Calculations on aluminum-doped 4H-SiC (P6_3mc) containing 1.0×10²¹ cm⁻³ of substitutional Al_Si (2.08% of that sublattice) (neutral impurity under periodic boundary conditions, hexagonal-layer site surrounded by 4 C, site-symmetry group 3m, cell held at the undoped r2SCAN lattice, without spin-orbit coupling) with TASK on r2SCAN geometries (remark: the same calculation in HSE06 missed its lab check; another form is close in energy, and other methods may prefer it) yield a hole optical effective mass of 1.11 m₀ and a bare plasma energy of 1.12 eV.
Calculations on the gas-phase dissociative electron attachment e⁻ + BOF2 → BF2 + O⁻ with CCSD(T)//ωB97X-D3(BJ) (remark: not checked against measurements) yield a reaction threshold energy from thermochemistry at 0 K of 4.26 eV.
Calculations on an In atom (neighbours O at 2.08, 2.11, 2.11, 2.14 and 2.34 Å; nearest metal In at 3.30 Å; 2.76 Å from the defect) at interstitial H (charge +1; as a hydroxyl; nearest metals Ga at 2.4 Å, In at 2.7 Å, In at 2.8 Å, Ga at 2.9 Å and Zn at 3.0 Å) in In-Ga-Zn oxide (amorphous, 2:1:1 metal atomic ratio) with LAK on r2SCAN geometries (remark: such values missed their lab check, which had only other elements; a learned potential made the glass) yield a ¹¹⁵In C_Q of 203 MHz and a quadrupole asymmetry parameter η of 0.11.
Calculations on Zr_Al–Al_i complex in Al3 Zr4 (P6/mmm) (most stable of the geometries considered) with r2SCAN + dilute-defect thermodynamics (remark: not checked against measurements; uses lower magnetic states in which it wasn't relaxed) yield an effective defect formation energy E_f,eff from the local Arrhenius slope of concentration at 300 °C, stoichiometric compound of 4.98 eV, an E_f^eff (300 °C, 0.2 at.% excess Al) of 5.66 eV and an E_f^eff (300 °C, 0.2 at.% excess Zr) of 4.29 eV.